When interstitial hydrogen in amorphous indium aluminum oxide (In:Al = 2:1) (avg. over sites) is calculated with r2SCAN + transition-state theory (remark: a learned potential made the glass; not checked against measurements; in r2SCAN it would probably ionise first at some sites), the log10(k/s⁻¹) of the lowest-barrier metal-to-metal H hop at 100 °C, q = -1 is 2.5, the log10(k/s⁻¹) of the lowest-barrier metal-to-metal H hop at 250 °C, q = -1 is 5.5 and the log10(k/s⁻¹) of the lowest-barrier metal-to-metal H hop at 400 °C, q = -1 is 7.2.
We ran HSE06 (relaxed in HSE06) + transition-state theory with r2SCAN prefactors on interstitial N2 in amorphous Ga-Zn-O (Ga:Zn = 5:1) (sites beside voids, averaged) (remark: a learned potential made the glass; not checked against measurements; a lower hop is often missed; one hop doesn't show how mobile it is) and found that its decimal logarithm of the lowest-barrier N2 hopping rate per second at 100 °C, charge 0 is -12.4, its decimal logarithm of the lowest-barrier N2 hopping rate per second at 250 °C, charge 0 is -5.3 and its decimal logarithm of the lowest-barrier N2 hopping rate per second at 400 °C, charge 0 is -1.4.